Within r²SCAN+rVV10 shifted to the HSE06 gap, BiCu2InSe4 in I-42m is found to have a refractive index at long wavelengths of 3.13, an electronic permittivity of 9.77, a refractive index at 589 nm of 4.04, a birefringence at long wavelengths of 0.114, a birefringence at 589 nm of 0.212 and an onset of direct absorption at 1 per μm of 1.66 eV.